DFT results

The reaction Mo(CO)6 → Mo(CO)5* + CO at a full inhibitor layer of hexanethiol (bound by HexSH + OH* → C6H13S* + H2O; 4.5 per nm²), less one molecule per cell, on a-Al₂O₃ slab with 7.2 surface OH per nm² (1.11 nm² slab cell, gas phase at 10 Pa) was studied in transition-state theory on optB88-vdW//r²SCAN+rVV10 (remark: not checked against measurements; from a constrained structure, not a true saddle; one patch of a glass that a learned potential made; the slab has a lower form; with estimated vibrations), where its log10 of the net turnover frequency in s⁻¹ at 150 °C, neglecting competing reactions equals -25.4, its log10 of the net turnover frequency in s⁻¹ at 250 °C, neglecting competing reactions equals -20.6 and its log10 of the net turnover frequency in s⁻¹ at 350 °C, neglecting competing reactions equals -17.4. Within r²SCAN on r²SCAN+rVV10 geometries, a C atom (in C4H10AlO; bonded to H, O and 2 C) of reacted AlMe2(OiPr) (split into C4H10AlO (on Al and Ru) and CH3 (on Ru)) on bare RuAl (110) substrate (θ = 1.00 nm⁻²) (remark: other products may be lower) is found to have a Bader atomic charge q(C) in the electronic ground state of 0.55 e, a final-state Bader charge of C, including the core-hole charge of -0.57 e and a core-hole-induced increase in the adsorbate's Bader electron count (overestimates CT) of 0.51. Within scalar-relativistic r²SCAN, an isolated pair of neutral Cd and Sb atoms (lowest electronic state found, relative to the separate atoms) (remark: not checked against measurements) is found to have an interaction energy at a separation of 2.4 Å of 0.425 eV, an interaction energy at a separation of 2.6 Å of -0.129 eV and an interaction energy at a separation of 2.8 Å of -0.323 eV. The reaction H2S(g) → SH* + H* (dissociative adsorption) at the two atoms of one dimer (bare Si and bare Si) on otherwise H-covered Si(001) with a (2×1) reconstruction (2.36 nm² slab cell) was studied in r²SCAN+rVV10 (remark: not checked against measurements), where its adsorption energy prior to reaction, negative for binding equals -0.73 eV and its ΔE_rxn from the separated reactants to the product equals -2.76 eV. an Li atom dissolved interstitially in amorphous Al₂SiO₅ (lowest-energy site per supercell, averaged over supercells) was studied in DFT (r2SCAN) (remark: not checked against measurements; a learned potential made the glass; charge or spin leaves the guest in some cells), where its (0/+1) level relative to the valence band maximum equals 4.34 eV. Within r²SCAN-D4//ωB97X-D3(BJ), the gas-phase dissociative ionization e⁻ + Zn(OSiMe3)2 → Zn(OSiMe3)⁺ (rearranged) + OSiMe3 + 2 e⁻ (remark: not checked against measurements) is found to have a thermochemical threshold at 0 K of 10.38 eV. The Niᵢ defect in ordered Ga₀.₁₂₅Al₀.₈₇₅N in Cm (ordered alloy, at the chemical-potential limit that minimizes the defect formation energy, μ_Ni = -0.66 eV referenced to the element) was studied in r²SCAN with HSE06 band edges (remark: a lower state may be missing; not checked against measurements), where its defect formation energy at the valence band maximum (q = +2) equals 1.36 eV, its defect formation energy at the valence band maximum (q = +1) equals 3.22 eV, its defect formation energy at the valence band maximum (q = 0) equals 5.78 eV, its defect formation energy at the valence band maximum (q = -1) equals 10.85 eV, its defect formation energy at the valence band maximum (q = -2) equals 15.96 eV and its defect formation enthalpy with the Fermi energy at midgap equals 5.78 eV. Within ωB97M-V without VV10//ωB97X-D3(BJ), gaseous Ru(CO)3(thf) (name: tricarbonyl(tetrahydrofuran)ruthenium) is found to have a permanent dipole moment (PDM) of 7.37 D. the loss of one H atom from adsorbed N₂H₄ to the Ru(0001) surface, leaving NH₂NH* and H*, at a NH precoverage of 5.9 per nm² (simulation cell of 1.02 nm² in the surface plane) was studied in rev-vdW-DF2 (remark: this method missed its lab check on clean surfaces' barriers), where its intrinsic activation energy of the surface step, from the adsorbed reactant equals 0.70 eV, its reverse activation barrier from the separately adsorbed products equals 1.29 eV and its transition-state destabilisation relative to the clean surface, both energies referenced to the gas (positive = less stable) equals 0.28 eV. Within PBE0-D3(BJ)//ωB97X-D3(BJ), the reaction RuCl(OH)(g) + e⁻ → Ru(OH)(g) + Cl⁻(g) (remark: not checked against measurements) is found to have a thermochemical threshold at 0 K of 0.72 eV. Within HSE06 on r²SCAN geometries, Si₃Ge:C (P-4m2, [C] = 7.5×10²⁰ cm⁻³, 6.25% of Ge sites) (ordered alloy supercell, periodic charge-neutral doping, pristine r2SCAN lattice constants, SOC not included) (remark: not checked against measurements) is found to have a dopant scattering strength for electrons 0.21 eV from the band edge at scattering vector 0.57 Å⁻¹, as rms matrix element times cell volume of 14 eV Å³. the product complex of the gas-phase reaction Al(CH3CH(CH3)O)(CH3)2 + Si(OH)(OSiH3)3 → Al(CH3CH(CH3)O)(CH3)(OH) + Si(CH3)(OSiH3)3 (singlet; second reactant: a molecular model of a lone silanol; surface modeled: silica) was studied in ωB97M-V//ωB97X-D3(BJ) (remark: not checked against measurements), where its 298 K enthalpy referenced to the isolated reactants equals -135.3 kJ/mol. Within r²SCAN+rVV10, a surface Hf atom (bonded to 6 O, and to Cl of the adsorbate; 0.6 Å below the adsorbate-free surface's top heavy atom) beside intact adsorbed MoO2Cl2 on clean monoclinic HfO₂(001) surface (θ = 0.95 nm⁻²) (remark: the surface is metastable, as it has a lower form; partly dissociated, with a bond stretched by over 18%; at best metastable, as a reacted form is lower; a bond of the surface opens) is found to have a shortest Hf–O bond of 1.98 angstrom, a length of the longest hafnium–oxygen bond of 2.72 angstrom and a surface–adsorbate Hf–Cl bond length of 2.52 angstrom. Within LDA on r²SCAN+rVV10 geometries, a shorted capacitor of wurtzite Al0.67Sc0.33N (0001) between Ti-ended TiN(111) electrodes (8 cation planes thick, ordered alloy with zigzag chains of the rarer cation, rock-salt TiN strained to fit the film, single domain, with 1/3 N added for each outermost cation at its top interface, at the top electrode) (remark: the same calculation in r2SCAN+rVV10 missed its lab check; the electrode is strained by up to 5.6%; an interface reacted; carriers spilled into the film in r2SCAN+rVV10, so barriers and fields reflect a pinned band edge, not the interface; includes any change in the interface's bonding) is found to have a Φ_n(P away from electrode) − Φ_n(P toward electrode) of -1.73 eV. gaseous Ir(CO)2 (name: dicarbonyliridium) was studied in r²SCAN-D4//ωB97X-D3(BJ) (remark: not checked against measurements; includes a large, rough spin-orbit shift), where its vertical EA equals 1.35 eV. Within scalar-relativistic Hartree-Fock, the arsenic–krypton neutral-atom pair in isolation (lowest-lying state found, measured from the free-atom dissociation limit) (remark: not checked against measurements) is found to have an interaction energy at a separation of 0.3 Å of 7710.7 eV, an interaction energy at a separation of 0.35 Å of 5176.6 eV, an interaction energy at a separation of 0.4 Å of 3629.6 eV, an interaction energy at a separation of 0.45 Å of 2586.2 eV, an interaction energy at a separation of 0.5 Å of 1897.0 eV and an interaction energy at a separation of 0.6 Å of 1085.2 eV.